DFT results

According to r2SCAN, Hf6InGa in P4/mmm, tetragonal has an imaginary dielectric function ε_2 (interband only) at 0.5 eV of 61, an imaginary dielectric function ε_2 (interband only) at 0.75 eV of 54, an imaginary dielectric function ε_2 (interband only) at 1 eV of 54, an imaginary dielectric function ε_2 (interband only) at 1.25 eV of 43, an imaginary dielectric function ε_2 (interband only) at 1.5 eV of 33 and an imaginary dielectric function ε_2 (interband only) at 2 eV of 25.
According to r2SCAN, RhPt2Ge4 in R-3m has an imaginary dielectric function ε_2 (interband only) at 0.5 eV of 35, an imaginary dielectric function ε_2 (interband only) at 0.75 eV of 37, an imaginary dielectric function ε_2 (interband only) at 1 eV of 38, an imaginary dielectric function ε_2 (interband only) at 1.25 eV of 30, an imaginary dielectric function ε_2 (interband only) at 1.5 eV of 21 and an imaginary dielectric function ε_2 (interband only) at 2 eV of 12.
At the r2SCAN level, Sc3Pd2PtGa3 in P-62m, hexagonal shows an imaginary dielectric function ε_2 (interband only) at 3 eV of 13 and an imaginary dielectric function ε_2 (interband only) at 5 eV of 8.1.
According to r2SCAN, La2MgPd3Zn4 in P-4m2 has an imaginary dielectric function ε_2 (interband only) at 3 eV of 8.3 and an imaginary dielectric function ε_2 (interband only) at 5 eV of 4.7.
At the r2SCAN level, Ru2TaSi in I4/mmm, tetragonal shows an imaginary dielectric function ε_2 (interband only) at 0.5 eV of 3.6, an imaginary dielectric function ε_2 (interband only) at 0.75 eV of 3.7, an imaginary dielectric function ε_2 (interband only) at 1 eV of 3.3, an imaginary dielectric function ε_2 (interband only) at 1.25 eV of 4.9, an imaginary dielectric function ε_2 (interband only) at 1.5 eV of 8.4 and an imaginary dielectric function ε_2 (interband only) at 2 eV of 17.
According to r2SCAN, MgPtAl5 in P4/mmm, tetragonal has an imaginary dielectric function ε_2 (interband only) at 0.5 eV of 43, an imaginary dielectric function ε_2 (interband only) at 0.75 eV of 67, an imaginary dielectric function ε_2 (interband only) at 1 eV of 57, an imaginary dielectric function ε_2 (interband only) at 1.25 eV of 59, an imaginary dielectric function ε_2 (interband only) at 1.5 eV of 42 and an imaginary dielectric function ε_2 (interband only) at 2 eV of 30.
According to r2SCAN, Ba2Pd2In in C2/c has an imaginary dielectric function ε_2 (interband only) at 0.5 eV of 54, an imaginary dielectric function ε_2 (interband only) at 0.75 eV of 46, an imaginary dielectric function ε_2 (interband only) at 1 eV of 34, an imaginary dielectric function ε_2 (interband only) at 1.25 eV of 23, an imaginary dielectric function ε_2 (interband only) at 1.5 eV of 20 and an imaginary dielectric function ε_2 (interband only) at 2 eV of 13.
According to r2SCAN, Mg2ZnInGa in P21/m, monoclinic has an imaginary dielectric function ε_2 (interband only) at 3 eV of 12 and an imaginary dielectric function ε_2 (interband only) at 5 eV of 2.3.
According to r2SCAN, Rh2AuAl8 in C2/m, monoclinic has an imaginary dielectric function ε_2 (interband only) at 3 eV of 22 and an imaginary dielectric function ε_2 (interband only) at 5 eV of 9.4.
According to r2SCAN, Zr2PdZn6 in P-3m1, trigonal has an imaginary dielectric function ε_2 (interband only) at 3 eV of 11 and an imaginary dielectric function ε_2 (interband only) at 5 eV of 10.
At the r2SCAN level, Ti2AuIn in P4/mmm, tetragonal shows an imaginary dielectric function ε_2 (interband only) at 0.5 eV of 36, an imaginary dielectric function ε_2 (interband only) at 0.75 eV of 31, an imaginary dielectric function ε_2 (interband only) at 1 eV of 23, an imaginary dielectric function ε_2 (interband only) at 1.25 eV of 21, an imaginary dielectric function ε_2 (interband only) at 1.5 eV of 18 and an imaginary dielectric function ε_2 (interband only) at 2 eV of 14.
According to r2SCAN, PdAg5Au4 in P4/mmm, tetragonal has an imaginary dielectric function ε_2 (interband only) at 0.5 eV of 50, an imaginary dielectric function ε_2 (interband only) at 0.75 eV of 34, an imaginary dielectric function ε_2 (interband only) at 1 eV of 13, an imaginary dielectric function ε_2 (interband only) at 1.25 eV of 9.5, an imaginary dielectric function ε_2 (interband only) at 1.5 eV of 8.0 and an imaginary dielectric function ε_2 (interband only) at 2 eV of 5.4.